DFT results

| Compound | Symmetry | System | Functional | Bulk modulus B0 [GPa] |
|---|---|---|---|---|
| ordered Mg0.5Zn0.5O | P4/mmm, #123 | 1/1 superlattice | PBEsol0 | 192 |
| RuCoFeGe | F-43m, #216 | 1/1 superlattice | PET-OMat-S (machine-learned potential) | 207 |
| Cu2NiCo | Imm2, #44 | - | PET-OMat-S (machine-learned potential) | 171 |
| ZnNi2IrSc2Hf2 | R-3m, #166 | 2/2 superlattice | MACE-MPA-0 (machine-learned potential) | 122 |
| AgAl | P-6m2, #187 | 3/3 superlattice | DFT-LDA | 107 |
| Ag2CaSr3Sb2 | P-4m2, #115 | - | MACE-MPA-0 (machine-learned potential) | 30 |
| RhLaSr | Cmcm, #63 | - | SevenNet-l3i5 (machine-learned potential) | 31 |
| VGaO4 | I-4, #82 | - | SevenNet-l3i5+D3(BJ) (machine-learned potential) | 9 |
| Ni3PtCo2 | Amm2, #38 | - | EAM (force field) | 190 |
| Ga2Se2S | I41md, #109 | - | SevenNet-0 (machine-learned potential) | 23 |
| IrFe3Ti2Hf2 | P4mm, #99 | 2/2 superlattice | GGA-PBEsol | 199 |
| CuSrP | P-6m2, #187 | - | GGA-PBEsol | 75 |
| BaKSb | P63/mmc, #194 | - | HSEsol | 26 |
| Au2PdCuPt2Ti2 | P-4m2, #115 | 1/1 superlattice | EAM (force field) | 170 |
| ScSmAs2 | R-3m, #166 | - | PET-OMat-S (machine-learned potential) | 76 |
| NbMoW6 | Pmmm | 1 + 1 superlattice | PET-OMat-S (machine-learned potential) | 273 |